Compound & Symmetry & System & Functional & Remark & Result \\
\hline
Ga$_{2}$O$_{3}$ (amorphous) & - & Ga atom (neighbours O at 1.87, 1.88, 2.09 and 2.10 Å; H at 1.62 Å; nearest metal Ga at 3.03 Å; 1.62 Å from the defect) at an O vacancy holding two H (charge 0; as two H on metals; the missing O was bonded to 3 Ga; nearest metals Ga at 1.8 Å, Ga at 1.8 Å, Ga at 2.5 Å, Ga at 3.1 Å and Ga at 3.5 Å) & r2SCAN & not checked against measurements; a learned potential made the glass; with the core hole its sign may differ & initial-state chemical shift of the Ga 1s binding energy from its mean in the defect-free film 0.83 eV; initial-state ΔBE(Ga 1s) vs. the same atom without the defect 0.41 eV \\
TiN & Fm-3m & Pd on Ti's site & r2SCAN & not checked against measurements & Pd impurity formation energy, referenced to bulk Pd and bulk Ti 6.18 eV \\
the aqueous cleavage of the Si-Cl bond of Si(OH)3-Cl by water & - & 3 further explicit waters, in pure water, associative path & DLPNO-CCSD(T)/CBS//B3LYP-D4 plus ωB97M-V/SMD solvation & this method missed its lab check & ΔG(separated reactants → reactant complex) at 25 °C 5.9 kJ mol⁻¹; G$_{rel}$ of the 1st TS (forming Si–O bond, 25 °C, zero at separated reactants) 43.9 kJ mol⁻¹; ΔG of the adduct intermediate with respect to the separate reactants at 25 °C 23.8 kJ mol⁻¹; Gibbs free energy change ΔG on going from the separated reactants to the second TS (Si–Cl scission) at 25 °C 28.0 kJ mol⁻¹; Gibbs free energy of the product complex relative to the separated reactants at 25 °C -14.4 kJ mol⁻¹ \\
Cu/NiSi(010) (single adatom, clean surface, Pnma setting with b shortest) & - & - & transition-state theory on r2SCAN+rVV10 & this method missed its lab check on barriers; the adatom is metastable, as it's lower once it enters or rearranges the surface; the thin slab distorts; the surface is metastable, as it has a lower form & surface-diffusion hop rate per path, second-lowest-barrier direction, 25 °C 5.8e-11 s⁻¹; surface-diffusion hop rate per path, second-lowest-barrier direction, 100 °C 2.3e-06 s⁻¹; surface-diffusion hop rate per path, second-lowest-barrier direction, 250 °C 0.42 s⁻¹; surface-diffusion hop rate per path, second-lowest-barrier direction, 400 °C 340 s⁻¹ \\
aqueous reaction SiF$_{3}$-NH$_{2}$ + HF$_{2}$⁻ (Si–N scission, SiN_x cluster model) & - & 3 further explicit waters, etchant at 1 mol/L, associative path & ωB97M-V/C-PCM//B3LYP-D4 & this method missed its lab check; the change with temperature is unreliable; another path, with a much lower barrier, may be taken instead; ωB97M-V's Si-N barriers are far below those from measured etch rates & log10 of the per-bond transition state theory rate in s⁻¹ at 80 °C in 1 M etchant 6.2 \\
gaseous SnH2(OH) & - & name: dihydrido(hydroxo)tin & ωB97X-D3(BJ) & - & shortest centre–ligand Sn–H bond distance 1.715 angstrom; maximum Sn–H distance (central atom to ligand) 1.727 angstrom; distance between the tin and oxygen atoms 1.975 angstrom; θ(H–Sn–H) 112 degrees; smallest angle between Sn–H and Sn–O bonds at the same Sn atom 102 degrees; maximum H–Sn–O valence angle 107 degrees \\
2H-phase WS$_{2}$ (P63/mmc) with 2% V-for-W substitution (dopant concentration 3.7×10²⁰ cm⁻³) & - & bulk layered crystal, periodic array of neutral dopants, at the undoped r2SCAN+rVV10 lattice, no spin-orbit coupling & r2SCAN on r2SCAN+rVV10 geometries & not checked against measurements & energy of the conduction valley at 0.25 of the way from K to H relative to the band edge (undoped host) 0.169 eV; change on doping in the energy of the conduction valley at 0.25 of the way from K to H relative to the band edge -0.019 eV \\
bare W(110) surface & - & reaction Hf(NMe2)4 → Hf(NMe2)3* + NMe2* (Hf(NMe2)4 = tetrakis(dimethylamido)hafnium) at a full inhibitor layer of acetic acid (bound by AcOH → C2H3O2* + ½ H2; 7.4 per nm²), less one molecule per cell,, 1.48 nm² cell, gas at 10 Pa & transition-state theory on optB88-vdW//r2SCAN+rVV10 & not checked against measurements; from a constrained structure, not a true saddle; the final products' energy is unknown; the inhibitors move aside, over an unknown barrier; with estimated vibrations & log10 of the net turnover frequency in s⁻¹ at 150 °C, neglecting competing reactions -47.6; log10 of the net turnover frequency in s⁻¹ at 250 °C, neglecting competing reactions -39.9; log10 of the net turnover frequency in s⁻¹ at 350 °C, neglecting competing reactions -34.6 \\
zeta-Nb$_{2}$O$_{5}$ & - & Cr$_{\mathrm{Nb}}$ & HSE06 & - & nearest-neighbour distance d$_{NN}$ of Cr (neighbour: O), charge +1 1.56 angstrom; Cr displacement from the ideal lattice site, charge state +1 0.04 angstrom; nearest-neighbour distance d$_{NN}$ of Cr (neighbour: O), charge 0 1.56 angstrom; Cr displacement from the ideal lattice site, charge state 0 0.08 angstrom; nearest-neighbour distance d$_{NN}$ of Cr (neighbour: O), charge -1 1.69 angstrom; Cr displacement from the ideal lattice site, charge state -1 0.14 angstrom \\
bare Mo(110) surface & - & inhibitor layer of trimethoxy(phenyl)silane (bound by SiPh(OMe)3 → SiC9H13O3* + ½ H2), 1.54 nm² cell & r2SCAN+rVV10 & this method missed its lab check on layers' densities and losses & number of molecules per unit area at saturation (until sites run out or further molecules gain over 2.0 eV less than the first) 1.3 molecules per nm² \\
gas-phase conversion of SiCl$_{4}$ to SiCl$_{3}$OOH via protonolysis by H$_{2}$O$_{2}$ with release of HCl & - & - & ωB97X-D3(BJ) & - & entropy change from separated reactants to the transition state on the singlet potential energy surface at 298 K and 1 bar -152.5 J/(mol K); ZPVE term in the enthalpy barrier for the singlet channel with respect to infinitely separated reactants -6.0 kJ mol⁻¹ \\
bare a-HfO$_{2}$ slab & - & ligand transfer O* + NbF5 → O-NbF4* + F*, which hands F to a top Hf atom (originally bonded to 5 O), 1.19 nm² cell & HSE06-D3(BJ)//r2SCAN+rVV10 & not checked against measurements; one patch of a glass that a learned potential made & energy of the product relative to the separated reactants -3.43 eV \\